Q: What does SevenNet-0 (machine-learned potential) give for a neutral V_Ta center (site 2 of 2) in trigonal NaO9Sr2Ta3 (space group P-3m1, #164) (30-atom supercell, referenced to the pure elements)?
A: The E_form is 4.05 eV.

Task: estimate the HSE result for a (010) slab of monoclinic S2SnSr (space group P2_1/m, #11) (thickness t = 10.4 Å).
Answer: theoretical minimum direct band gap 1.205 eV

Q: What does r²SCAN give for a (11-20) slab of rhombohedral IrNiSrZn (space group R3m, #160) (thickness t = 4.2 Å)?
A: The WF is 3.93 eV.

Q: What does GGA-PBEsol give for a Pt_Si center (site 4 of 5) in 15R-silicon carbide (on 1 of 35 sublattice sites) (remark: doubtful: the moment doesn't fit the electron count, so bands are partly filled on this k-mesh)?
A: The net spin magnetization integrated over the cell is 1.556 μB and the maximum local spin moment is 0.301 μB.

Task: estimate the GGA-PBEsol result for a (11-20) slab of trigonal FeIO6Sr (space group P312, #149) (thickness t = 10.4 Å) (remark: not the ground state; doubtful: two programs disagree under PBEsol).
Answer: specific surface energy 0.45 J/m2

Q: What does HISS+SOC give for a (010) slab of orthorhombic O4PtSn (space group Cmmm, #65) (thickness t = 9.9 Å)?
A: The VBM depth below vacuum is 7.61 eV.

Q: What does LDA give for a (100) slab of monoclinic ordered In0.6Ga0.4P (space group C2, #5) (thickness t = 13.5 Å)?
A: The VBM depth below vacuum is 4.74 eV.

Task: estimate the r²SCAN result for a Bi_Cd center in tetragonal CdS4Yb2 (space group I4_1/amd, #141) (on 1 of 4 sublattice sites).
Answer: lattice constant a 7.920 Å and change in cell volume per atom 2.061 %

Task: estimate the r2SCAN+rVV10 result for a Ge_Se center (site 1 of 3) in monoclinic hafnium triselenide (HfSe3) (space group P2_1/m, #11) (on 1 of 24 sublattice sites).
Answer: energy of substitution 1.83 eV

Q: What does MACE-MPA-0 (machine-learned potential) give for a neutral Al_Ag center in tetragonal AgAl7Ca2 (space group P4mm, #99) (40-atom supercell, referenced to the pure elements)?
A: The E_form is 0.35 eV.

Q: What does r²SCAN give for the (001) surface of CdO (space group Fm-3m) (21.2 Å film) (remark: doubtful: the gap is so narrow that the bands may be crossed or inverted)?
A: The theoretical minimum direct band gap is 1.434 eV.
In experiments on bulk CdO (rocksalt, Fm-3m), the smallest direct gap is 2.3 eV (optical band gap).

Q: What does r²SCAN give for a (100) slab of orthorhombic BaO5RhSr2 (space group Immm, #71) (thickness t = 7.6 Å)?
A: The mean NN distance is 2.170 Å, the separation of the film's two opposite outermost atomic planes is 6.397 Å and the separation of the closest pair of atoms is 1.894 Å.

Q: What does r2SCAN+D3(BJ) give for a neutral V_K center in cubic potassium astatide (KAt) (space group Fm-3m, #225) (32-atom simulation cell) (remark: doubtful: the moment doesn't fit the electron count, so bands are partly filled on this k-mesh)?
A: The net spin magnetization integrated over the cell is 0.613 μB and the maximum local spin moment is 0.067 μB.

Q: What does r²SCAN give for the (001) surface of LaPdGe2 (space group Cmcm) (4.4 Å film)?
A: The DOS near E_F (about ±0.2 eV) is 0.792 states/eV per atom.

Q: What does HISS give for a film with its surfaces parallel to the (001) planes of Ge6NbTi2 (t_film ≈ 14 Å, surface ∥ parent {0001}_hex, Hf replacing the outermost Ti)?
A: The DOS near E_F (about ±0.2 eV) is 0.367 states/eV per atom.

Q: What does r2SCAN+rVV10 give for a (110) slab of orthorhombic As2Ni5 (space group Ibam, #72) (thickness t = 10.3 Å)?
A: The specific surface energy is 1.53 J/m2.